DFT results

Crystal	System	Method	Remark	Result
N-site O in TiN(111)/o-phase Hf₀.₅Zr₀.₅O₂/TiN(111)	1.2 Å inside the electrode from interface 1, at a site bonded to 6 Ti, 6.3×10¹³ per cm²	r2SCAN meta-GGA	one site in one model; the oxide holds a little charge at the Fermi level; only its sign was checked against measurements	shift of the electron barrier (positive if the effective work function rises) 0.01 eV
splitting of surface-bound AlH(Me-amd) into AlH and Me-amd adsorbates on the (111) face of iridium	Me-amd: N,N'-dimethylacetamidinate	harmonic transition-state theory on rev-vdW-DF2	this method missed its lab check on barriers; a bond is so stretched that an adsorbate may be little more than its pieces	log10 of the forward rate constant in s⁻¹ (200 °C) 2.9; log10 of the forward rate constant in s⁻¹ (300 °C) 4.1; log10 of the forward rate constant in s⁻¹ (400 °C) 5.0
amorphous InGaO_x (In/Ga = 1/2)	Ga atom (neighbours O at 1.80, 1.84, 1.84 and 1.88 Å; nearest metal Ga at 2.95 Å; 2.62 Å from the defect) at interstitial H (charge 0; as H on metal; nearest metals Ga at 2.1 Å, Ga at 2.5 Å, In at 2.5 Å, Ga at 2.6 Å and Ga at 3.1 Å)	r2SCAN meta-GGA	a learned potential made the glass; this form is never the stable one in HSE06	net s spin on the atom (in its PAW sphere) -0.001 electrons; net p spin on the atom (in its PAW sphere) -0.003 electrons; net d spin on the atom (in its PAW sphere) -0.001 electrons
Cl in place of an interfacial Ru atom in the RuAl(110)/Ti(0001) coincidence cell	substituting on the most open Ru site, one solute atom per 1.26 nm², matched at 10:18 surface cells, rotated by 5.3°, Ti strained by -2.2% and -4.2%	r2SCAN meta-GGA	not checked against measurements; an idealized interface, with no sites tried inside the Ti; a lower structure may exist; a lower, rearranged form isn't counted	segregation energy from a substitutional site in bulk RuAl (negative if bound) -1.19 eV